DFT results

Task: estimate the PET-OMat-S (machine-learned potential) result for Nd3GeN (Pm-3m).
Answer: E_form -0.88 eV per atom

Q: What does PBEsol give for Cd4PbTe5 (R-3m)?
A: The E_form is -0.29 eV per atom.

Task: estimate the r2SCAN result for CoSn8 (P-62m).
Answer: E_form 0.17 eV per atom

Task: estimate the PET-MAD-S 1.6 (machine-learned potential) result for Hf3NbC2Si2 (P-3m1) (P-3m1 order with 17% unlike pairs).
Answer: E_form -0.81 eV per atom

Q: What does SevenNet-l3i5 (machine-learned potential) give for rhombohedral Ga2Al5P6As (R3m)?
A: The E_form is -0.56 eV per atom.

Q: What does SevenNet-0 (machine-learned potential) give for Cd6InSb (I4/mmm)?
A: The E_form is 0.05 eV per atom.

Q: What does PET-MAD-S 1.6 (machine-learned potential) give for monoclinic Bi3Ga2AlCd3Te3 (Cm) (Cm ordering, 56% unlike pairs)?
A: The E_form is -0.29 eV per atom.

Q: What does SevenNet-l3i5 (machine-learned potential) give for monoclinic Ba4N4ClF (C2)?
A: The E_form is -1.39 eV per atom.

Task: estimate the LDA result for monoclinic C4H3As3 (Pc) (remark: doubtful: it includes the strain energy of another functional's geometry).
Answer: E_form 0.67 eV per atom

Task: estimate the HSE06 result for cubic CoIrMnGe (F-43m).
Answer: E_form -0.47 eV per atom

Task: estimate the WC result for tetragonal HfLa3N2 (I4/mmm) (remark: doubtful: it includes the strain energy of another functional's geometry).
Answer: E_form -1.11 eV per atom

Q: What does MACE-MPA-0 (machine-learned potential) give for tetragonal AlAuAg2 (P4/mmm)?
A: The E_form is -0.06 eV per atom.

Q: What does r2SCAN give for tetragonal Ag2BaP2 (I4/mmm)?
A: The E_form is -0.53 eV per atom.

Task: estimate the MS-B86bl result for trigonal Sn3Nb2S3Se7 (P3m1) (remark: doubtful: it includes the strain energy of another functional's geometry).
Answer: E_form -0.44 eV per atom

Task: estimate the r2SCAN result for monoclinic Ga4ScY3O12 (Pm).
Answer: E_form -2.98 eV per atom

Q: What does r2SCAN give for hexagonal NiZrSi (P-62m)?
A: The E_form is -0.86 eV per atom.